Calculations on pseudomorphic ruthenium on TiN(111) with a complete oxygen monolayer in the next nitrogen sites with PBEsol (remark: the same calculation in r2SCAN+rVV10 missed its lab check on wetting; an idealized termination) yield a layer 1 addition energy per atom, relative to the equilibrium bulk metal (negative: wets) of 3.02 eV, a film growth energy per atom for monolayer 2, referenced to the relaxed bulk metal of -0.20 eV, a film growth energy per atom for monolayer 3, referenced to the relaxed bulk metal of 0.36 eV, an energy per unit area to cover the bare substrate with one monolayer taken from the bulk metal of 6.26 J/m^2 and a cohesive energy per atom of the first monolayer on the substrate, including film–substrate bonding, vs. free atoms (positive = bound) of 4.75 eV.
Calculations on a Pca2_1 ZrO$_2$ (001) slab in vacuum (6 cation layers) (polar axis: c, cell area: 27 Å², NH$_3$ uptake: 2 per face per cell, face labels: as-cut polarization) with r2SCAN+rVV10 (remark: not checked against measurements; the film left that phase as it relaxed, and what it became depends on the search; sensitive to the arrangement of H) yield an E$_{vac}$(P+ face) − E$_{vac}$(P− face) of -1.20 eV.